First-principles data

At the r2SCAN level, the Σ11 (7 7 10)/(1 1 14)[1-10] asymmetric tilt grain boundary in bcc Mo (remark: this method missed its lab check) shows a grain boundary energy (γ_gb) of 2.154 J m⁻² and an areal excess volume of 0.26 angstrom. At the CCSD(T)//ωB97X-D3(BJ) level, the gas-phase dissociative ionization e⁻ + AlMe(NH2)2 → Al(NH2)2⁺ + CH3 + 2 e⁻ (remark: not checked against measurements) shows a reaction threshold energy from thermochemistry at 0 K of 10.28 eV.